DFT results

monoclinic hafnium oxide in No. 14, nearest-neighbor Si$_\text{Hf}$–C$_\text{O}$ pair, charge +3, spin 1/2, on the O site with 3 Hf at a mean 2.08 Å, about C1 symmetry, nucleus: O with 1 Si at 1.75 Å and 3 Hf at 2.20 to 2.42 Å, 2.62 Å from the atom with the most spin | r2SCAN on HSE06 geometries | quadrupolar coupling constant χ of oxygen-17: -2.57 MHz | integrated spin magnetization in the atom's Voronoi volume: 0.018 electrons
alpha-quartz silica, Cr$_\text{Si}$ center, charge -2, spin 2, about C2 symmetry, nucleus: O with 1 Si at 1.55 Å and 1 Cr at 1.97 Å, 1.97 Å from the atom with the most spin, mean of 2 alike | r2SCAN on HSE06 geometries | quadrupolar coupling constant χ of oxygen-17: -2.21 MHz | integrated spin magnetization in the atom's Voronoi volume: 0.069 electrons